DFT results

Task: estimate the HSE06 + SOC result for holes in Sr4CaS5 (I4/mmm).
Answer: Seebeck coefficient (1e+18 cm⁻³ doping, 300 K) 533 μV/K, Seebeck coefficient (1e+19 cm⁻³ doping, 300 K) 337 μV/K, Seebeck coefficient (1e+20 cm⁻³ doping, 300 K) 160 μV/K and Seebeck coefficient (1e+21 cm⁻³ doping, 300 K) 55 μV/K

Task: estimate the r²SCAN result for LiPr2IrO6 (P21/c) (remark: 4f levels left out).
Answer: E above hull 0.0 meV per atom, crystal density 7.85 g cm⁻³, total moment (4f moments not included) 0.00 μB per formula unit and ΔE$_f$ with SOC -2.513 eV per atom

Q: What does r2SCAN and r2SCAN+rVV10 give for In(IO$_3$)$_2$(OH)·H$_2$O (No. 2)?
A: The static dielectric constant κ is 10.

Q: What does r2SCAN+U+rVV10 give for Mn$_2$PdO$_6$ (No. 12) (at 600 K)?
A: The median phonon group velocity (heat-carrying modes, minimum-κ direction) is 1.4 km/s and the median relaxation time τ of the heat carriers in the most thermally resistive direction is 21 ps.

Q: What does r²SCAN give for CuScSe$_2$ (No. 12)?
A: The vibrational Helmholtz energy A$_{vib}$ at 50 K is 28 meV per atom, the vibrational Helmholtz energy A$_{vib}$ at 100 K is 24 meV per atom, the vibrational Helmholtz energy A$_{vib}$ at 200 K is 3 meV per atom, the vibrational Helmholtz energy A$_{vib}$ at 298 K is -29 meV per atom, the vibrational Helmholtz energy A$_{vib}$ at 600 K is -169 meV per atom and the vibrational Helmholtz energy A$_{vib}$ at 1000 K is -415 meV per atom.

Task: estimate the r²SCAN result for orthorhombic ZnGeN$_2$.
Answer: Fröhlich coupling constant α$_h$ 1.3 and dimensionless Fröhlich coupling strength for conduction electrons 0.46

Q: What does r²SCAN give for Ba$_2$SrSi$_6$O$_{12}$N$_2$ (No. 147) (remark: without LO-TO splitting)?
A: The highest Γ-point phonon frequency is 1067 1/cm.

Task: estimate the r²SCAN result for CsNa$_3$P$_4$O$_{12}$·4H$_2$O (No. 44).
Answer: maximum phonon frequency 3673 1/cm, maximum ω$_{LO}$(Γ) 3673 1/cm, mean phonon frequency 759 1/cm, equivalent Debye temperature for the first phonon frequency moment 1455 K, width of the largest phonon bandgap 1829 1/cm and ZPVE 141.1 meV per atom

Q: What does r2SCAN+rVV10 give for Ba$_2$AgAlS$_4$ (No. 14) (at 300 K)?
A: The ω at 50% κ$_{ph}$ accumulation is 31 1/cm and the ω at 90% κ$_{ph}$ accumulation is 165 1/cm.

Task: estimate the r²SCAN result for CaZn$_7$O$_8$ (No. 156).
Answer: ν of the strongest IR band 374 1/cm, intensity of the strongest IR band 4128 km/mol, summed IR intensity ΣI_IR 8239 km/mol and largest ω$_{LO}$ among the polar modes 586 1/cm

Task: estimate the PBEsol + SOC result for Pd3Te2 (Cmcm).
Answer: resistivity at room temperature with current parallel to a 36 micro-ohm cm, electrical resistivity along the b axis at room temperature 80 micro-ohm cm and resistivity ρ$_c$ at room temperature 31 micro-ohm cm

Q: What does r²SCAN give for YPO$_4$ (No. 14) (at 600 K)?
A: The frequency at which the normalised accumulated lattice thermal conductivity for 100 nm crystallites reaches 50% is 85 1/cm and the frequency at which the normalised accumulated lattice thermal conductivity for 100 nm crystallites reaches 90% is 558 1/cm.